Simulation summary

Task: estimate the r2SCAN result for BaCrMoTe4 (Pmma) (remark: the magnetic order is undecided).
Answer: magnetic moment 0.86 μB/atom

Task: estimate the r2SCAN result for Co2RhSi (P-3m1) (remark: the magnetic order is undecided).
Answer: magnetic moment 0.84 μB/atom

Q: What does r2SCAN+rVV10 give for CsBiSe2 (R-3m)?
A: The magnetic moment is 0.00 μB/atom.

Q: What does r2SCAN give for Li4C3 (C2/m)?
A: The magnetic moment is 0.00 μB/atom.

Q: What does r2SCAN give for Ti3WN6 (P-3)?
A: The magnetic moment is 0.00 μB/atom.

Q: What does r2SCAN+rVV10 give for TlGaSe2 (C2/c)?
A: The magnetic moment is 0.00 μB/atom.

Q: What does r2SCAN+rVV10 give for NiCuCd2Zn2 (C2/m)?
A: The magnetic moment is 0.00 μB/atom.

Task: estimate the r2SCAN+rVV10 result for Co2IrBi (P-3) (remark: the magnetic order is undecided).
Answer: magnetic moment 0.92 μB/atom

Q: What does r2SCAN give for BaZrWN4 (R-3)?
A: The magnetic moment is 0.00 μB/atom.

Q: What does HSE06 give for La2CuTiO6 (P21/m)?
A: The magnetic moment is 0.00 μB/atom.

Task: estimate the r2SCAN+rVV10 result for Al2TiTe5 (P21/m) (remark: the magnetic order is undecided).
Answer: magnetic moment 0.02 μB/atom

Task: estimate the r2SCAN result for Ga2TiO5 (C2/c).
Answer: magnetic moment 0.00 μB/atom

Q: What does r2SCAN give for Ga2B (P-1)?
A: The magnetic moment is 0.00 μB/atom.

Task: estimate the r2SCAN+U result for NiHf2O6 (P21/c).
Answer: magnetic moment 0.00 μB/atom

Task: estimate the r2SCAN result for Mg3NF3 (Pm-3m).
Answer: magnetic moment 0.00 μB/atom

Q: What does r2SCAN give for post-aragonite BaCO3?
A: The magnetic moment is 0.00 μB/atom.

Q: What does r2SCAN give for Mg2Al2O5 (Cm)?
A: The magnetic moment is 0.00 μB/atom.

Q: What does r2SCAN give for Ba3RhAs3 (Cmme) (remark: the magnetic order is undecided)?
A: The magnetic moment is 0.06 μB/atom.

Q: What does r2SCAN+rVV10 give for CoScVS4 (Imma)?
A: The magnetic moment is 0.14 μB/atom.

Task: estimate the r2SCAN+rVV10 result for SrPb2SnTeSe2S (Pmmm).
Answer: magnetic moment 0.00 μB/atom

Task: estimate the r2SCAN result for SrLa2Te4 (I-42d).
Answer: magnetic moment 0.00 μB/atom

Task: estimate the r2SCAN result for NiPd4Hg3 (P4/mmm) (remark: the magnetic order is undecided).
Answer: magnetic moment 0.00 μB/atom

Q: What does r2SCAN+rVV10 give for Ba2Sr2BiSbTe (P212121)?
A: The magnetic moment is 0.00 μB/atom.

Task: estimate the r2SCAN result for YAuGe (P63mc).
Answer: magnetic moment 0.00 μB/atom

Task: estimate the r2SCAN result for Hf5Fe2Cu (P63/mmc) (remark: the magnetic order is undecided).
Answer: magnetic moment 0.00 μB/atom

Task: estimate the r2SCAN result for CaIn2TiO6 (Pca21).
Answer: magnetic moment 0.00 μB/atom

Task: estimate the r2SCAN+rVV10 result for SnMo3SiN5 (P-31m).
Answer: magnetic moment 0.00 μB/atom

Q: What does r2SCAN give for MoNiIrSi2 (Pnma)?
A: The magnetic moment is 0.00 μB/atom.

Task: estimate the r2SCAN+U result for NaCoTaO4 (P4122).
Answer: magnetic moment 0.00 μB/atom

Task: estimate the r2SCAN result for Cr2Si (Pnma).
Answer: magnetic moment 0.00 μB/atom

Task: estimate the vdW-DF-cx result for PdSeO3 (P21/m).
Answer: magnetic moment 0.00 μB/atom

Task: estimate the r2SCAN result for HfWRu (Pmma).
Answer: magnetic moment 0.00 μB/atom